[r2SCAN+rVV10] bare Rh(111), surface Rh atom (bonded to 9 Rh, and to N of the adsorbate; 0.2 Å above the adsorbate-free surface's top heavy atom) beside intact adsorbed NF3, coverage 1.01 per nm² (remark: at best metastable, as a reacted form is lower): shortest bond length Rh-Rh = 2.70 Å, longest bond length Rh-Rh = 2.78 Å, bond length Rh-N (to the adsorbate) = 1.98 Å